{"compound": "orthorhombic Zr₃PdPt₂Zn₂Al", "space_group": "Amm2, no. 38", "method": "DFT-r2SCAN", "shear modulus [GPa]": 55.4, "Young's modulus [GPa]": 148, "Poisson ratio": 0.34, "density [g/cm³]": 9.82, "hydrostatic bulk modulus [GPa]": 154, "universal anisotropy index": 0.87}
{"compound": "La2IrTe", "space_group": "R-3m", "method": "r2SCAN+rVV10", "mean Bader basin volume (La) [Å³]": 22.7, "mean Bader basin volume (Ir) [Å³]": 33.0, "mean Bader basin volume (Te) [Å³]": 41.1}
{"compound": "orthorhombic La₅SiBi₂", "space_group": "Pnma, no. 62", "method": "r2SCAN+rVV10", "states at the Fermi level per eV per atom of its element (La 5d)": 0.83, "states at the Fermi level per eV per atom of its element (La 4f)": 0.068, "states at the Fermi level per eV per atom of its element (Si 3p)": 0.14, "states at the Fermi level per eV per atom of its element (Bi 6s)": 0.007, "states at the Fermi level per eV per atom of its element (Bi 6p)": 0.077}
{"compound": "hexagonal W₂Fe₃Co", "space_group": "P6₃/mmc, no. 194", "method": "DFT-r2SCAN", "states at Fermi level with spin-orbit coupling [per eV per atom]": 0.79, "cohesive energy with spin-orbit coupling [eV/atom]": 5.49}
{"compound": "cubic Nb₉Mo₇", "space_group": "Pm3̄m, no. 221", "method": "DFT-r2SCAN", "volume [Å³/atom]": 16.8}
{"compound": "hexagonal LaNi₂Cu₃", "space_group": "P6/mmm, no. 191", "method": "DFT-r2SCAN", "states at the Fermi level per eV per atom of its element (La 5d)": 0.55, "states at the Fermi level per eV per atom of its element (La 4f)": 0.039, "states at the Fermi level per eV per atom of its element (Ni 3d)": 0.24, "states at the Fermi level per eV per atom of its element (Cu 3d)": 0.087}
{"compound": "orthorhombic LaPt₃Al₂", "space_group": "Cmcm, no. 63", "method": "DFT-r2SCAN", "volume [Å³/atom]": 18.9}
{"compound": "tetragonal ScMg₂Ni", "space_group": "I4/mmm, no. 139", "method": "DFT-r2SCAN", "nearest neighbours (Sc–Ni) [Å]": 2.64, "nearest neighbours (Mg–Ni) [Å]": 2.72, "nearest neighbours (Mg–Mg) [Å]": 3.15}